Calculated properties

NaTaBr₆ (C2/m, No. 12), two-dimensional (2D) nanosheet, layer number N = 1; r2SCAN meta-GGA; ionization potential: 7.25 eV
Ga₅P₃As₂(100) (Imm2, No. 44), 7.8 Å slab; HSE06 hybrid DFT; ionization potential: 5.66 eV